DFT results

AlB2-type MgB2 [P6/mmm] by r²SCAN + Boltzmann transport (remark: this method missed its lab check) -> phonon-limited resistivity at 295 K (along a) 6.38 μΩ cm, phonon-limited resistivity at 295 K (along c) 6.01 μΩ cm, phonon-limited resistivity at 295 K (averaged over directions) 6.25 μΩ cm
Ni2TaAl [Fm-3m] by RPBE + Boltzmann transport (remark: the same calculation in r2SCAN missed its lab check; the lattice has imaginary phonons at 295 K in one or more functionals; the mean free path is too short for Boltzmann transport to be reliable) -> phonon-limited resistivity at 295 K 62.0 μΩ cm, phonon-limited resistivity at 373 K 77.5 μΩ cm, phonon-limited resistivity at 673 K 131 μΩ cm